Simulation summary

When Mo3Ga(100) deposited on Rb2S3(010) is calculated with r2SCAN+rVV10, the closest atomic contact across the interface is 2.28 angstrom and the interface dipole is 0.767 eV.

We ran r2SCAN+rVV10 with HSE06 band edges on PdF4(110)/MoSe2(0001) and found that its ΔE_v (PdF4 relative to MoSe2) is -1.87 eV and its ΔE_c (PdF4 relative to MoSe2) is -0.312 eV.

We ran r²SCAN on Ca3Hg (Pnma) and found that its volume per atom is 35.1 Å³/atom.

When P6222 NbSi2(10-10) on P4/nmm CaHCl(001) is calculated with r2SCAN+rVV10, the closest atomic contact across the interface is 2.63 angstrom and the interface dipole is 0.151 eV.

We ran r2SCAN+rVV10 on Sr(111) on Nb-ended Nb2AlC(0001) (211 MAX structure) and found that its W_sep is 2.09 J/m^2, its interfacial work of adhesion (bounded above by 2γ of the metal) is 0.859 J/m^2, its equilibrium wetting angle θ_eq is 0 deg and its interface spacing is 3.00 angstrom.

We ran r2SCAN+rVV10 with HSE06 band edges on LaInO3(100)/As2S3(010) and found that its ΔE_v (LaInO3 relative to As2S3) is -0.780 eV and its ΔE_c (LaInO3 relative to As2S3) is 0.865 eV.

When I-4 ZnIn2Se4(100) on Fd-3m Si(110), fit 2 is calculated with r2SCAN+rVV10, the W_sep is 1.36 J/m^2, the closest atomic contact across the interface is 2.27 angstrom and the interface dipole is 0.558 eV.

When BaSnO3(100) deposited on TiO2(100) (P4_2/mnm) is calculated with r2SCAN+rVV10, the W_sep is 1.68 J/m^2, the closest atomic contact across the interface is 1.84 angstrom and the interface dipole is -2.43 eV.

We ran r2SCAN+rVV10 with HSE06 band edges on ScAlCO(01-12) with a Mg(10-10) overlayer (remark: this method failed a lab check: a barrier's change between two metals on one substrate) and found that its φ_Bn is 0.297 eV and its φ_Bp is 0.872 eV.

When Tl2PtCl6(111) deposited on KTbS2(0001) is calculated with r2SCAN+rVV10, the W_sep is 0.415 J/m^2, the closest atomic contact across the interface is 3.00 angstrom and the interface dipole is 3.26 eV.

When Pm-3n W(111) on P6/mmm NbAu2(10-10) is calculated with r2SCAN+rVV10, the W_sep is 5.60 J/m^2, the closest atomic contact across the interface is 2.52 angstrom and the interfacial contact potential is -0.0515 eV.

We ran r2SCAN+rVV10 with HSE06 band edges on NaScO2(0001) with a Cr2AlC(10-10) overlayer (remark: this method failed a lab check: a barrier's change between two metals on one substrate) and found that its φ_Bn is 3.80 eV and its φ_Bp is 1.99 eV.

When Fm-3m CaO(100) on Cmcm SnSe(010) is calculated with r2SCAN+rVV10, the W_sep is 0.474 J/m^2, the closest atomic contact across the interface is 2.18 angstrom and the interface dipole is -1.30 eV.

We ran r2SCAN+rVV10 with HSE06 band edges on P-3m1 CaMg2Bi2(0001) on F-43m GaAs(110), fit 3 and found that its ΔE_v (CaMg2Bi2 relative to GaAs) is 1.05 eV and its ΔE_c (CaMg2Bi2 relative to GaAs) is 0.318 eV.

When Ba2ZrO4(001) deposited on Ca4Sb2O(001) is calculated with r2SCAN+rVV10, the W_sep is 0.612 J/m^2, the closest atomic contact across the interface is 2.41 angstrom and the interface dipole is -2.65 eV.

When LaNbO4(22-1)/InSe(0001) (P-6m2) is calculated with r2SCAN+rVV10 with HSE06 band edges, the ΔE_v (LaNbO4 relative to InSe) is -2.24 eV and the ΔE_c (LaNbO4 relative to InSe) is 1.92 eV.

When Au(111)/Mg-terminated KMgF3(001) is calculated with r2SCAN+rVV10, the interface spacing is 2.84 angstrom.

When hexagonal Co(10-10) deposited on t-ZrO2(001), fit 2 is calculated with r2SCAN+rVV10 (remark: this method failed a lab check: work of separation), the W_sep is 1.38 J/m^2.

We ran r²SCAN on Rh on amorphous HfSiO4 (remark: a learned potential made the glass) and found that its work function of the separated electrode is 4.76 eV and its unrelaxed work of separation is 0.957 J/m^2.

We ran r2SCAN+rVV10 on Fm-3m MgO(100) on Fm-3m NaF(100) and found that its W_sep is 0.296 J/m^2, its closest atomic contact across the interface is 2.53 angstrom and its interface dipole is 0.563 eV.

When NdGa2(10-11) deposited on WC(10-11) is calculated with r2SCAN+rVV10, the W_sep is 3.51 J/m^2, the closest atomic contact across the interface is 2.21 angstrom and the interfacial contact potential is -0.343 eV.

When InGaP2(001) covered by HfC is calculated with r2SCAN with HSE06 band edges (remark: this method failed a lab check: a barrier's change between two contacts on one III–V crystal; this method failed a lab check: a barrier's change between two nitrides or other such compounds on Si or Ge), the φ_Bn is 0.532 eV and the φ_Bp is 1.20 eV.

We ran r2SCAN+rVV10 with HSE06 band edges on Pnna BiTaO4(010) on Pnma LaBO3(011) and found that its ΔE_v (BiTaO4 relative to LaBO3) is 0.691 eV and its ΔE_c (BiTaO4 relative to LaBO3) is -1.83 eV.

When AlN(10-10) deposited on CaH2(001) is calculated with r2SCAN+rVV10, the W_sep is 1.72 J/m^2, the closest atomic contact across the interface is 1.68 angstrom and the interface dipole is 1.41 eV.

We ran r2SCAN+rVV10 with HSE06 band edges on ZrGeO4(001)/ScAlO3(100) and found that its ΔE_v (ZrGeO4 relative to ScAlO3) is -0.742 eV and its ΔE_c (ZrGeO4 relative to ScAlO3) is -1.46 eV.

We ran r2SCAN+rVV10 with HSE06 band edges on I41/a CaWO4(001) on Fm-3m CaF2(110), fit 3 and found that its ΔE_v (CaWO4 relative to CaF2) is 1.71 eV and its ΔE_c (CaWO4 relative to CaF2) is -2.20 eV.

We ran r2SCAN with HSE06 band edges on CaSi on Si(111) and found that its φ_Bn is 0.678 eV and its φ_Bp is 0.441 eV.

We ran r2SCAN+rVV10 on Li2S(110) deposited on CuGaSe2(110) and found that its W_sep is 1.07 J/m^2, its closest atomic contact across the interface is 2.31 angstrom and its interface dipole is -1.31 eV.

When RbTmS2(0001) deposited on InN(10-10) is calculated with r2SCAN+rVV10, the W_sep is 0.370 J/m^2, the closest atomic contact across the interface is 3.16 angstrom and the interface dipole is -2.93 eV.

When CaO(100)/GaBO3(10-14) is calculated with r2SCAN+rVV10 with HSE06 band edges, the ΔE_v (CaO relative to GaBO3) is 2.96 eV and the ΔE_c (CaO relative to GaBO3) is 1.96 eV.

We ran r²SCAN on the (10-11) surface of Y5Ge3 (P63/mcm) and found that its WF is 3.09 eV.

When Lu2Ti2O7(110) deposited on SrTiO3(110) is calculated with r2SCAN+rVV10, the W_sep is 1.27 J/m^2, the closest atomic contact across the interface is 1.83 angstrom and the interface dipole is -0.787 eV.